First-principles data

Q: What does r²SCAN give for cubic barium strontium silver phosphide (BaSrAgP) [F-43m, No. 216]?
A: The onset of strong absorption (10 per μm) is 0.875 eV, the reflectance at 589 nm is 27.90 %, the refractive index at 589 nm is 2.574, the extinction coefficient at 589 nm is 1.228, the refractive index at 193 nm is 1.225 and the extinction coefficient at 193 nm is 1.734.

Task: estimate the LDA result for trigonal calcium magnesium copper arsenide (Ca3Mg2Cu2As4) [P-3m1, No. 164].
Answer: onset of strong absorption (10 per μm) 1.808 eV, reflectance at 589 nm 48.19 %, refractive index at 589 nm 4.984, extinction coefficient at 589 nm 1.635, refractive index at 193 nm 1.112 and extinction coefficient at 193 nm 2.155

Task: estimate the r²SCAN result for orthorhombic Al4SiO4 [Cmc2_1, No. 36].
Answer: onset of strong absorption (10 per μm) 4.049 eV, reflectance at 589 nm 12.89 %, refractive index at 589 nm 2.120, extinction coefficient at 589 nm 0.000, refractive index at 193 nm 1.523 and extinction coefficient at 193 nm 1.594

Task: estimate the PBEsol result for rhombohedral MoPF6 [R-3, No. 148].
Answer: onset of strong absorption (10 per μm) 3.192 eV, reflectance at 589 nm 14.80 %, refractive index at 589 nm 2.178, extinction coefficient at 589 nm 0.355, refractive index at 193 nm 1.853 and extinction coefficient at 193 nm 0.170

Q: What does SCAN+rVV10 give for trigonal rubidium magnesium iridium chloride (RbMgIrCl6) [P312, No. 149]?
A: The onset of strong absorption (10 per μm) is 4.535 eV, the reflectance at 589 nm is 9.621 %, the refractive index at 589 nm is 1.899, the extinction coefficient at 589 nm is 0.000, the refractive index at 193 nm is 2.549 and the extinction coefficient at 193 nm is 0.903.

Experimentally, unstrained LaF3 (P-3c1) has a refractive index of 1.592 (single crystal, at 1064 nm, 300 K).
Task: estimate the GW (G0W0 from PBEsol) result for hexagonal lanthanum fluoride (LaF3) [P6_3/mmc, No. 194] (uniaxial strain ∥ [0001]: -2%).
Answer: onset of strong absorption (10 per μm) 11.20 eV, reflectance at 589 nm 5.136 %, refractive index at 589 nm 1.586, extinction coefficient at 589 nm 0.000, refractive index at 193 nm 1.661 and extinction coefficient at 193 nm 0.000

Task: estimate the mBJ result for monoclinic ordered CuBS1.5Se0.5 [Pc, No. 7].
Answer: onset of strong absorption (10 per μm) 3.187 eV, reflectance at 589 nm 24.14 %, refractive index at 589 nm 2.932, extinction coefficient at 589 nm 0.000, refractive index at 193 nm 2.600 and extinction coefficient at 193 nm 0.928

Q: What does rev-vdW-DF2 give for monoclinic ordered HfPtS1.5Se2.5 [Pm, No. 6]?
A: The onset of strong absorption (10 per μm) is 1.393 eV, the reflectance at 589 nm is 55.29 %, the refractive index at 589 nm is 4.297, the extinction coefficient at 589 nm is 3.222, the refractive index at 193 nm is 2.257 and the extinction coefficient at 193 nm is 2.088.

Task: estimate the evGW@r²SCAN result for monoclinic yttrium scandium copper telluride (YScCu2Te4) [P2/m, No. 10].
Answer: onset of strong absorption (10 per μm) 2.193 eV, reflectance at 589 nm 36.23 %, refractive index at 589 nm 4.011, extinction coefficient at 589 nm 0.227, refractive index at 193 nm 1.964 and extinction coefficient at 193 nm 1.703

Q: What does HSE03 give for cubic lithium copper zirconium telluride (LiCu3ZrTe4) [P-43m, No. 215] (applied [001]–[110] shear of +2.4%)?
A: The onset of strong absorption (10 per μm) is 2.659 eV, the reflectance at 589 nm is 27.70 %, the refractive index at 589 nm is 3.222, the extinction coefficient at 589 nm is 0.000, the refractive index at 193 nm is 1.852 and the extinction coefficient at 193 nm is 1.354.

Q: What does r²SCAN give for tetragonal calcium cadmium molybdenum oxide (CaCdMo2O8) [I-4, No. 82] (with the lattice vectors of SrCaMo2O8)?
A: The onset of strong absorption (10 per μm) is 4.137 eV, the reflectance at 589 nm is 14.99 %, the refractive index at 589 nm is 2.264, the extinction coefficient at 589 nm is 0.000, the refractive index at 193 nm is 2.301 and the extinction coefficient at 193 nm is 0.694.

Experiment gives PbTiO3 (P4mm) a refractive index of 2.6977 (at 589 nm).
Task: estimate the evGW0@r²SCAN result for cubic PbTiO3 [Pm-3m].
Answer: onset of strong absorption (10 per μm) 4.375 eV, reflectance at 589 nm 19.82 %, refractive index at 589 nm 2.605, extinction coefficient at 589 nm 0.000, refractive index at 193 nm 2.505 and extinction coefficient at 193 nm 1.374